With r²SCAN+rVV10, we obtain for Mg4Rh2ZnSn (P4/mmm) a magnetic moment per atom of 0.0 μB per atom.

With r2SCAN meta-GGA, we obtain for BiPtSe (P213) a magnetic moment per atom of 0.0 μB per atom.

With r2SCAN meta-GGA, we obtain for Mg2SnS4 (I4/mmm) a magnetic moment per atom of 0.0 μB per atom.

Calculations on CaSiF6 (R3) with r2SCAN meta-GGA yield a magnetic moment per atom of 0.0 μB per atom.

With r2SCAN meta-GGA, we obtain for BaSrTl6 (P4/mmm) a magnetic moment per atom of 0.0 μB per atom.

With r²SCAN+rVV10, we obtain for AgPbF3 (R3c) a magnetic moment per atom of 0.0 μB per atom.

Calculations on LiCuSe (P4/nmm) with r2SCAN meta-GGA yield a magnetic moment per atom of 0.0 μB per atom.

With r²SCAN+rVV10, we obtain for Th2OsSi3 (Imm2) a magnetic moment per atom of 0.0 μB per atom.